Calculated properties

| Compound | Symmetry | Method | Intrinsic spin Hall conductivity calculated with r²SCAN [ħ/e S/cm] | r²SCAN intrinsic SHC for a spin current polarized along its flow direction [ħ/e S/cm] |
|---|---|---|---|---|
| intermetallic Sc₄Os₃Pb | Im3̄m | r²SCAN, intrinsic part, bands filled at 300 K | 215 | 0 |
| HfTa3C2 | Pm | r²SCAN, intrinsic part, bands filled at 300 K | -790 | 274 |
| intermetallic Nb₃Au | Pm3̄m | r²SCAN, intrinsic part, bands filled at 300 K | -168 | 0 |
| intermetallic Ta₈MoGa₂Sn | Cccm | r²SCAN, intrinsic part, bands filled at 300 K | -836 | 514 |
| Pt4InBiTe2 | P-6m2 | r²SCAN, intrinsic part, bands filled at 300 K | 320 | 46 |
| intermetallic CdBi₂ | P2₁/c | r²SCAN, intrinsic part, bands filled at 300 K | 664 | 205 |
| MoOs4B5 | P-6m2 | r²SCAN, intrinsic part, bands filled at 300 K | 198 | 42 |
| scandium lead bismuth telluride (Sc₃PbBiTe) | P6₃mc | r²SCAN, intrinsic part, bands filled at 300 K | -359 | 255 |